Simulation summary

formula, case, method, remark, "ω_harm of the guest (highest mode, fixed host) [cm⁻¹]", 2nd highest harmonic normal-mode frequency of the gas species with the glass network fixed [cm⁻¹], 3rd highest harmonic eigenfrequency of the guest with the glass immobilised [cm⁻¹], 4th highest harmonic eigenfrequency of the guest with the glass immobilised [cm⁻¹], 5th highest harmonic eigenfrequency of the guest with the glass immobilised [cm⁻¹], 6th highest harmonic eigenfrequency of the guest with the glass immobilised [cm⁻¹]
low-density a-SiO2, "one CO molecule, most favorable site in one cell, center to nearest glass atom 3.28 Å before insertion, shortest contact after insertion 3.23 Å for C–O, no thermal motion", r2SCAN+rVV10, the glass is a bond-switching model, 2190, 120, 90, 60, 60, 30